First-principles data

rev-vdW-DF2 predicts that W in place of one Zr atom 4.6 Å below the Si-terminated ZrSi2(021) surface (axes c < a < b) has a signed vertical distance of W above the clean slab's top atoms of -4.65 Å, an off-center displacement of W of 0.08 Å, a shortest W–Si distance of 2.64 Å, a net charge on tungsten (Bader partitioning) of 0.28 e and a maximum host-atom displacement Δr_max of 0.11 Å.

PBEsol predicts that the surface step with line direction [001] on the (110) plane of W [Im-3m, cubic] (unreconstructed, one layer high, from the vicinal (320) surface with terraces 11.2 Å wide) has a decrease in step formation energy per step period upon structural relaxation of 240 meV, a total coordination deficit per step period relative to the terraces (r_cut = 3.28 Å) of 2, a period along the step edge of 3.16 Å and a step height h of 2.23 Å.

LDA predicts that titanium-doped Hf0.5Zr0.5O2, antipolar orthorhombic phase (Pbca), dopant concentration 6.25% of cation sites (clamped to the polar phase's (001) plane at +1% biaxial strain, in its own lowest orientation, one quasi-random Hf15Zr15Ti2O64 cell) (remark: not checked against measurements) has a ΔE relative to the polar Pca2_1 film of -16.7 meV per formula unit.

HISS gives interstitial Ni (Ni_i) in 4H-SiC (net spin 2 μB at charge +2 and 1 μB at charge +1, in a metastable form at charge +1) (remark: such values missed their lab check) a Franck–Condon energy EFC in final charge state +2, from the ground-state geometry of initial charge state +1 of 0.61 eV, a SHR in charge state +2, from the geometry of charge state +1 of 16, an energy of the effective phonon mode at charge +2, 1D configuration coordinate for the +2/+1 transition of 35 meV, a Franck–Condon energy EFC in final charge state +1, from the ground-state geometry of initial charge state +2 of 0.53 eV, a SHR in charge state +1, from the geometry of charge state +2 of 15 and an energy of the effective phonon mode at charge +1, 1D configuration coordinate for the +2/+1 transition of 30 meV.

r²SCAN+rVV10 predicts that a gain peak (mostly the O-H stretch of weakly hydrogen-bonded OH bonded to Si) in the infrared difference spectrum (after less before, reacting groups only, field normal to the surface, 20 cm-1 line width) of the step O-H* + Si(nPr)Cl3 → O-Si(nPr)Cl2* + HCl on OH-terminated amorphous SiO2 (4.1 OH nm⁻²) (1.5 nm² cell) (remark: not checked against measurements; one small patch, and a learned potential made the glass; the product may have lower forms) has an IR band strength gained per cell, quoted for a single line with the same peak height of 13 km/mol.

rev-vdW-DF2 predicts that Ru(10-11) with adsorbed CHCHCCH2O (remark: this method missed its lab check) has a formation energy (gas-phase references: CH4, H2O, H2) of 2.75 eV.

PBEsol + non-self-consistent spin-orbit coupling on rescaled r²SCAN geometries predicts that a free-standing 0.41 nm thick (110) film of Ir [Fm-3m] (3 atomic layers, 300 K, current along [1-10]) (remark: not checked against measurements) has a ballistic conductance per unit width of 7.33 G₀/nm, a G_ballistic/A of 1.40 ×10¹⁵ S/m², a bulk-normalized ballistic conductance per area of 0.720 and an electrical conductivity normalized to the bulk value for the same constant relaxation time of 0.476.

r²SCAN-D4/SMD//B3LYP-D4 predicts that Si-N bond breaking in silicon nitride (modeled by the cluster Si(NH2)3-N(SiH3)2) by H2O with assistance from 1,2-ethanediamine in aqueous solution (3 further explicit waters, etchant at 1 mol/L, associative path) (remark: this method missed its lab check; the change with temperature is unreliable; probably overstates the barrier, as another protonated group would leave first; ωB97M-V's Si-N barriers are far below those from measured etch rates) has a per-bond log10 TST rate (rate in s⁻¹) for 1 M etchant at T = 80 °C of 1.3.

RPBE gives the C54 TiSi2(001)-on-C54 TiSi2(001) contact with 11.9 × 10¹⁴ atoms cm⁻² of interfacial fluorine (listed from the bottom up, close-packed rows parallel, with a the shortest axis and c the longest) (remark: the same calculation in r2SCAN missed its lab check; an idealized interface; the parted faces rebuild; a small or negative work is unsure; a lower structure may exist) a W_sep,min of 0.13 J/m2.

harmonic transition-state theory on rev-vdW-DF2 predicts that the reaction star-C4* → CCC* + C* on Ni/Si-terminated NiSi(111) (star-C4: three bare carbon atoms around a fourth) (remark: this method missed its lab check on barriers; the surface itself rearranges) has a log10(kf/s⁻¹) at 200 °C of -0.2, a log10(kf/s⁻¹) at 300 °C of 2.2, a log10(kf/s⁻¹) at 400 °C of 3.9 and a log₁₀(k_−1/s⁻¹), reverse step, per site with θ = 1 for each reacting adsorbate, T = 300 °C of -5.4.

HSE06 gives interstitial Zn in cubic SrTiO3 [Pm-3m] (remark: a further charge may be stable; a lower state may be missing; this method missed its lab check) a highest stable defect charge state of 2 e and a lowest thermodynamically stable charge state of 0.00 e.

PBE0-D3(BJ)/SMD//B3LYP-D4 with no outer waters and a literature proton hydration energy gives the aqueous acid–base equilibrium [Cu(C4H4O6)(H2O)3] ⇌ H⁺ + [Cu(C4H3O6)(H2O)3]⁻ (ligand, in any protonation state: L-tartrate) (remark: the same calculation in ωB97M-V/SMD missed its lab check; the method's mean absolute error on like measurements is 4.1 log units) an acidity constant pK_a at 25 °C of 9.7.

LAK ΔSCF on r²SCAN geometries predicts that an Al atom (bonded to 5 O at 1.82 to 2.02 Å; 4.6 Å into the amorphous Al2O3 from the electrode's outer plane) in a stack of W(110)/a-Al2O3/W(110) stack with 6.2 extra O atoms per nm² (remark: atoms' shifts narrowly missed their lab check; one small model of the interface; the stack has a lower, rebuilt form; the shift's zero is unsure by a few tenths of an eV; the frozen core made Al's shifts 12% off in test molecules) has an Al 2p XPS chemical shift referenced to the average binding energy of amorphous Al2O3 sites 3 to 5.5 Å from the metal of 0.58 eV.

transition-state theory on HSE06-D3(BJ)//r²SCAN+rVV10 gives the reaction O-H* + Hf(NMe2)4 → O-Hf(NMe2)3* + HNMe2 (Hf(NMe2)4 = tetrakis(dimethylamido)hafnium) at a full inhibitor layer of (dimethylamino)trimethylsilane (bound by SiMe3(NMe2) + H* → SiC3H9* + C2H7N; 3.0 per nm²), less one molecule per cell, on hydroxylated monoclinic ZrO2 (-111) surface with a bridging OH density of 4.5 nm⁻² (1.33 nm² cell, gas at 10 Pa) (remark: not checked against measurements; with estimated vibrations) an Arrhenius activation energy Ea with the adsorbed state as initial state, T = 250 °C of 0.44 eV, a decadic logarithm of the rate coefficient in s⁻¹ for reaction out of the adsorbed state at 250 °C of 8.8, a base-10 logarithm of the reverse rate coefficient in s⁻¹ at 250 °C of 9.1 and a log10 of the reaction probability at 250 °C of -4.9.

scalar-relativistic Hartree-Fock predicts that an isolated Mn⁰–Cs⁰ atom pair (lowest electronic state found, relative to the separate atoms) (remark: not checked against measurements) has an E_int at R = 1.3 Å of 56.41 eV, an E_int at R = 1.4 Å of 40.09 eV, an E_int at R = 1.5 Å of 29.03 eV, an E_int at R = 1.6 Å of 21.59 eV, an E_int at R = 1.8 Å of 12.72 eV and an E_int at R = 2 Å of 8.013 eV.

optB88-vdW//rev-vdW-DF2 predicts that the reaction 6 Al(CH3CH(CH2)CH3)3(g) + Ru(dmbd)(CO)3(g) → RuAl6(s) + dmbd(g) + 9 CH3CH(CH3)CH3(g) + 9 CH3C(CH2)CH3(g) + 3 CO(g) (dmbd: 2,3-dimethylbutadiene) (remark: this method missed its lab check, putting depositions too far uphill) has an electronic reaction energy ΔEr of 1.49 eV, a reaction Gibbs energy at 200 °C with all gaseous species at partial pressures of 1 bar of -9.86 eV, a reaction Gibbs energy at 300 °C with all gaseous species at partial pressures of 1 bar of -12.08 eV and a reaction Gibbs energy at 400 °C with all gaseous species at partial pressures of 1 bar of -14.26 eV.

HSE06 on r²SCAN geometries gives an O atom (bonded to 3 In; 3.74 Å from the defect) at interstitial H (charge -1; as a hydroxyl; nearest metals Zn at 2.3 Å, Ga at 2.3 Å, In at 2.5 Å, Ga at 2.8 Å and In at 2.8 Å) in amorphous InGaZnO4 quenched at 3 K/ps (remark: such values missed their lab check; a learned potential made the glass; it may ionize in a larger cell; metals trap two of the electrons, and in HSE06 such forms are almost never as stable as charge +1) a C_Q(¹⁷O) of 4.59 MHz.

r²SCAN with HSE06 band edges gives interstitial Fe (Fe_i) in HfO2 [P4_2/nmc, tetragonal] (remark: a lower state may be missing; less sure for a partly filled d or f shell; the host's gap may be too narrow) a (+3/+4) thermodynamic transition level above the valence band edge of 2.05 eV, a (+3/+4) thermodynamic transition level below the conduction band edge of 4.31 eV, a (+2/+3) thermodynamic transition level above the valence band edge of 2.78 eV, a (+2/+3) thermodynamic transition level below the conduction band edge of 3.59 eV, a (+1/+2) thermodynamic transition level above the valence band edge of 3.54 eV and a (+1/+2) thermodynamic transition level below the conduction band edge of 2.83 eV.

rev-vdW-DF2 predicts that the reaction Rh(CH3CH(CH2)CH3)F2* → RhF2* + CH3CH(CH2)CH3* on Al/Rh-terminated RhAl(110) (remark: this method puts whole depositions too far uphill) has a ΔE_rxn (species adsorbed separately) of 0.33 eV.

RPBE//rev-vdW-DF2 predicts that ligand dissociation Ti(N(CH3)2)* → Ti* + N(CH3)2* on the mixed Si/Ti-terminated (0001) face of Ti5Si3 (remark: this method puts whole depositions too far uphill; the program warned about an electronic state; its magnetic state may differ from rev-vdW-DF2's) has a ΔE_rxn (species adsorbed separately) of 0.11 eV.

rev-vdW-DF2 on r²SCAN+rVV10 geometries gives the reaction Nb-O + H2O → Nb-OH + H-O of one molecule with one Nb-O bond in Nb2O5 glass (at one 3.99 Å bond picked for a low transition state, with the attacked Nb bonded to 6 O, and the leaving O to 2 Nb at angles of 55° and 167° to the bond) (remark: the same calculation in r2SCAN+rVV10 missed its lab check on reaction energies; a learned potential made the glass; other bonds change too; the search is unsure in glasses with a metal; the molecule splits at another bond first; the attacked bond doesn't fully break; counted from a lower form of the glass) a reaction energy relative to the gas-phase molecule and the pristine glass (negative = exothermic) of -0.81 eV.

rev-vdW-DF2 predicts that CO adlayer on Si-terminated RhSi(011), MnP structure type, axes chosen so that b < a < c (1.58 nm² cell) has a work function Φ at 0.6 nm⁻² of 4.96 eV, an average QTAIM (Bader) charge per adsorbate at 0.6 nm⁻² of -0.22 e, a work function Φ at 2.5 nm⁻² of 5.11 eV, an average QTAIM (Bader) charge per adsorbate at 2.5 nm⁻² of -0.16 e, a work function Φ at 5.1 nm⁻² of 5.28 eV and an average QTAIM (Bader) charge per adsorbate at 5.1 nm⁻² of -0.16 e.

r²SCAN-D4//ωB97X-D3(BJ) predicts that the gas-phase dissociation ReH2 → ReH + H (remark: not checked against measurements; a ground state's spin is unsure) has a BDE at 0 K of 2.85 eV.

LAK with a full core hole on r²SCAN geometries gives an O atom (neighbours Zn at 1.93 Å (which has 4 O), Zn at 1.96 Å (4 O), Zn at 1.97 Å (4 O), Zn at 2.03 Å (4 O)) in amorphous In-Ga-Zn oxide (In:Ga:Zn = 1:1:4) (defect-free, quenched sample 4, rearranged to a lower form, 1 eV broadening, energy scale calibrated to ZnO's measured peak) (remark: such values missed their lab check; a learned potential made the glass) an oxygen K-edge photoabsorption onset (defined by σ reaching 0.25 Mb) of 532.15 eV, a center of gravity of the O K-edge absorption from 528 to 548 eV of 538.50 eV, an oxygen K-edge absorption peak energy (1st of 3 peaks) of 536.1 eV, an O K-edge absorption peak energy (2nd of 3 peaks) of 539.3 eV and an O K-edge absorption peak energy (3rd of 3 peaks) of 546.1 eV.